{"compound": "Al", "space_group": "Fm-3m", "system": "B bound to a monovacancy, B coordinated by 5 Al", "method": "r2SCAN", "vibrational energy ħω of B in the fixed host (lowest of three modes) [meV]": 36, "vibrational energy ħω of B in the fixed host (middle of three modes) [meV]": 75, "vibrational energy ħω of B in the fixed host (highest of three modes) [meV]": 75}
{"compound": "Ni3Si", "space_group": "Pm-3m", "system": "interstitial B, most stable site, B next to 6 Ni", "method": "r2SCAN", "vibrational energy ħω of B in the fixed host (lowest of three modes) [meV]": 96, "vibrational energy ħω of B in the fixed host (middle of three modes) [meV]": 96, "vibrational energy ħω of B in the fixed host (highest of three modes) [meV]": 96}
{"compound": "Al3Sc", "space_group": "Pm-3m", "system": "boron trapped by the scandium vacancy, B with 4 Al and 1 Sc neighbors", "method": "r2SCAN", "vibrational energy ħω of B in the fixed host (lowest of three modes) [meV]": 34, "vibrational energy ħω of B in the fixed host (middle of three modes) [meV]": 78, "vibrational energy ħω of B in the fixed host (highest of three modes) [meV]": 78}
{"compound": "Al2Cu", "space_group": "I4/mcm", "system": "B interstitial defect (B_i), ground-state configuration, B adjacent to 5 Al and 2 Cu", "method": "r2SCAN", "vibrational energy ħω of B in the fixed host (lowest of three modes) [meV]": 45, "vibrational energy ħω of B in the fixed host (middle of three modes) [meV]": 55, "vibrational energy ħω of B in the fixed host (highest of three modes) [meV]": 93}
{"compound": "TiSi2", "space_group": "Fddd", "system": "B migration by the interstitial mechanism, with a the shortest axis and c the longest, at the highest saddle for diffusion within the (001) plane, B next to 3 Si and 1 Ti, host Si displaced off the lattice sites", "method": "r2SCAN", "vibrational energy ħω of B in the fixed host (lower of two modes across the path) [meV]": 48, "vibrational energy ħω of B in the fixed host (higher of two modes across the path) [meV]": 92}
{"compound": "NTi", "space_group": "Fm-3m", "system": "boron trapped by the titanium vacancy, B coordinated by 3 N", "method": "r2SCAN", "vibrational energy ħω of B in the fixed host (lowest of three modes) [meV]": 75, "vibrational energy ħω of B in the fixed host (middle of three modes) [meV]": 102, "vibrational energy ħω of B in the fixed host (highest of three modes) [meV]": 102}
{"compound": "AlRh", "space_group": "Pm-3m", "system": "B_i migration, rate-limiting transition state for 3D diffusion, B with 2 Al and 4 Rh neighbors", "method": "r2SCAN", "vibrational energy ħω of B in the fixed host (lower of two modes across the path) [meV]": 78, "vibrational energy ħω of B in the fixed host (higher of two modes across the path) [meV]": 99}
{"compound": "Cu", "space_group": "Fm-3m", "system": "B bound to a monovacancy, B coordinated by 12 Cu", "method": "r2SCAN", "vibrational energy ħω of B in the fixed host (lowest of three modes) [meV]": 13, "vibrational energy ħω of B in the fixed host (middle of three modes) [meV]": 13, "vibrational energy ħω of B in the fixed host (highest of three modes) [meV]": 13}
{"compound": "Co", "space_group": "P63/mmc", "system": "B interstitial defect (B_i), FM order, global-minimum site, CN(B–Co) = 6", "method": "RPBE", "vibrational energy ħω of B in the fixed host (lowest of three modes) [meV]": 80, "vibrational energy ħω of B in the fixed host (middle of three modes) [meV]": 80, "vibrational energy ħω of B in the fixed host (highest of three modes) [meV]": 84}
{"compound": "Rh", "space_group": "Fm-3m", "system": "B_i migration, at the top of the highest barrier on the 3D diffusion pathway, 4 Rh neighboring B", "method": "r2SCAN", "vibrational energy ħω of B in the fixed host (lower of two modes across the path) [meV]": 85, "vibrational energy ħω of B in the fixed host (higher of two modes across the path) [meV]": 85}